First-principles data

## Ga5AsSb4 (I-4, tetragonal)
MACE-MPA-0 (machine-learned potential) results
average volume per atom: 29 Å3/atom

## Ti2CSi (010) (Pmc2_1, orthorhombic), 9.4 Å thick film
DFT (r2SCAN) results
density of states within about 0.2 eV of the Fermi energy: 0.575 states/eV per atom

## Pt3Ag2 (001) (C2/m, monoclinic), 13.5 Å thick film
DFT (r2SCAN) results
surface energy γ: 1.3 J m⁻²

## Al4As3Sb (Cm)
WC results
remark: doubtful: it includes the strain energy of another functional's geometry
enthalpy of formation: -0.4 eV atom⁻¹